Relaxed structures from a DFT study of Se on S's site beside a vacancy of S in the same plane in free-standing monolayer 2H-WS2

They can include metastable forms and reference structures, such as a clean host or a free molecule. Learned potentials proposed many of the starting structures, and made any amorphous part.

A slab (S70SeW36, charge -1, net moment 1 μB), relaxed in rev-vdW-DF2:
107
Lattice="19.0394 0 0 -9.5197 16.4886 0 0 0 19" pbc="T T F"
S -1.576 4.59 7.78
S 3.168 1.831 7.927
S 6.344 1.83 7.929
S 9.51 1.831 7.923
S 12.673 1.823 7.897
S 15.882 1.832 7.891
S 1.616 4.585 7.857
S 4.772 4.585 7.917
S 7.937 4.586 7.932
S 11.105 4.588 7.921
S 14.271 4.594 7.865
S -3.18 7.301 7.885
S 0.016 7.341 7.852
S 3.188 7.343 7.907
S 6.357 7.337 7.935
S 9.525 7.336 7.943
S 12.693 7.333 7.93
S -4.762 10.069 7.936
S -1.591 10.074 7.914
S 1.592 10.085 7.917
S 4.768 10.089 7.938
S -3.182 12.823 7.939
S -0.004 12.825 7.929
S 3.177 12.83 7.938
S -4.771 15.572 7.946
S -1.596 15.569 7.933
S 1.58 15.568 7.926
S 4.768 15.578 7.934
S -0.037 1.853 7.955
S 7.94 10.087 7.953
S 11.108 10.083 7.954
S -6.353 12.827 7.957
S 6.352 12.835 7.951
S 9.521 12.835 7.962
S -7.949 15.586 7.958
S 7.937 15.585 7.956
W 14.273 2.756 9.448
W -1.664 2.879 9.448
W 15.907 5.399 9.407
W -0.01 5.477 9.362
W 3.166 0.012 9.521
W 6.342 0.002 9.51
W 9.515 0 9.501
W 12.689 0.005 9.494
W 15.864 0.026 9.509
W 19.024 0.02 9.532
W 7.931 2.75 9.503
W 11.105 2.749 9.488
W 1.582 2.792 9.478
W 4.757 2.755 9.497
W 3.17 5.506 9.471
W 6.347 5.5 9.504
W 9.527 5.496 9.509
W 12.71 5.49 9.488
W -4.743 8.22 9.492
W -1.576 8.205 9.45
W 1.582 8.237 9.47
W 7.938 8.248 9.519
W 11.115 8.242 9.518
W 4.762 8.25 9.501
W -6.337 10.987 9.526
W -3.17 10.98 9.504
W -0.003 10.983 9.494
W 3.169 10.993 9.507
W 6.347 11.001 9.523
W 9.524 10.999 9.532
W -4.761 13.741 9.523
W -1.59 13.737 9.508
W 1.582 13.74 9.506
W -7.934 13.754 9.535
W 4.758 13.752 9.517
W 7.929 13.754 9.531
S 1.521 4.622 11.021
S 14.353 4.557 11.037
S -3.12 7.214 11.014
S -0.028 7.241 11.008
S 6.34 1.84 11.078
S 9.523 1.835 11.071
S 12.702 1.847 11.051
S 3.157 1.865 11.069
S 15.853 1.923 11.05
S 4.741 4.59 11.067
S 7.934 4.581 11.079
S 11.128 4.575 11.07
S 3.159 7.327 11.056
S 6.341 7.329 11.083
S 9.527 7.323 11.09
S 12.718 7.311 11.076
S -4.738 10.045 11.084
S -1.582 10.027 11.052
S 1.574 10.053 11.067
S 4.752 10.076 11.086
S 7.932 10.078 11.099
S 11.116 10.071 11.1
S -6.341 12.823 11.102
S -3.168 12.811 11.086
S -0.003 12.811 11.077
S 3.166 12.826 11.084
S 6.338 12.835 11.099
S 9.518 12.835 11.107
S -7.939 15.598 11.105
S -4.761 15.581 11.092
S -1.587 15.573 11.08
S 1.585 15.578 11.074
S 4.755 15.599 11.082
S 7.916 15.597 11.099
Se -0.074 1.965 11.22
